{"compound": "TaVO5", "space_group": "No. 31", "method": "DFT-HSE06", "theoretical energy band gap [eV]": 3.1}
{"compound": "Ga8P3NAs4", "space_group": "No. 160", "system": "under biaxial strain of -0.75% in the (0001) plane", "method": "DFT-HSE06", "theoretical energy band gap [eV]": 0.0}